triclinic SiGe (No. 1), Al_Si (site 6 of 6), 1-in-24 replacement by PBE -> calculated widest band gap in the vicinity of the Fermi level 0.434 eV, calculated HOMO-LUMO gap 0.000 eV; vs lab value: Si0.5Ge0.5 (alloy, amorphous): optical gap = 1.43 eV (film, hydrogenated a-Si,Ge:H, about 50 at.% Ge, magnetron sputtered, Tauc plot)
NiAs₂, (001) film, ~9 Å thick, outermost Ni replaced by Pd by PBE -> density of states within about 0.2 eV of the Fermi energy 0.500 states/eV per atom
(010)-oriented orthorhombic TiPtSi₂ surface (No. 31), 11.3 Å thick film by PBEsol (remark: doubtful: it includes the strain energy of another functional's geometry) -> E_surf 1.7 J/m2
InGaN2, (11-20) film, about 8 Å thick (on the ordered crystal's own axes), with Al for the outermost In by rSCAN -> E_vac − E_CBM 4.4 eV
ZrPtSi2 (Pmc21), neutral Zr vacancy, 32-atom cell by PBEsol -> density of states within about 0.4 eV of the Fermi energy 0.448 states/eV per atom
trigonal ZrPtS₂Se₂ (No. 156), As_S (next to 3 Zr), 1-in-8 replacement by LDA -> density of states within about 0.4 eV of the Fermi energy 0.184 states/eV per atom
(10-10)-oriented trigonal AuCu₃Sn₄ surface (No. 164), 7.2 Å thick film by PBE+D3(BJ) -> density of states within about 0.2 eV of the Fermi energy 0.527 states/eV per atom
(11-20)-oriented rhombohedral TlPb surface (No. 166), 8.6 Å thick film by SevenNet-0 (machine-learned potential) -> E_surf 0.2 J/m2
orthorhombic WMoN₂ (No. 26), V_N⁰ (next to 2 Mo and 4 W), 32-atom supercell, elemental reference states by r2SCAN -> formation energy E_f 2.1 eV
tetragonal Bi₂OS₂ (No. 129), sheet, 2-layer stack by PBE+D3(BJ) -> E_vac − E_CBM 4.4 eV
CoFe, (110) film, ~8 Å thick, outermost Fe replaced by Ti by LDA -> density of states within about 0.2 eV of the Fermi energy 0.865 states/eV per atom, spin polarization near E_F -23.65 %, maximum atom-resolved spin moment 2.576 Bohr magnetons
(10-10)-oriented hexagonal WN surface (No. 186), 5.1 Å thick film by PBE (remark: doubtful) -> density of states within about 0.4 eV of the Fermi energy 0.803 states/eV per atom
tetragonal LaNbO₄ (No. 88), Arᵢ⁰, 24-atom supercell, elemental reference states by PBEsol -> formation energy E_f 4.7 eV
(010)-oriented orthorhombic TaVO₄ surface (No. 65), 6.7 Å thick film by PBE -> E_surf 0.4 J/m2
(010)-oriented orthorhombic Fe₃NiSi₂ surface (No. 38), 7.8 Å thick film by PBEsol -> mean nearest-neighbour (NN) spacing 2.331 Å, slab thickness between the outermost nuclei 6.158 Å, shortest interatomic distance 2.259 Å
ZrSn2S6 (P-3m1), Ta substituting for Zr, 1 in 4 by PBE0 -> calculated widest band gap in the vicinity of the Fermi level 1.128 eV, calculated HOMO-LUMO gap 0.000 eV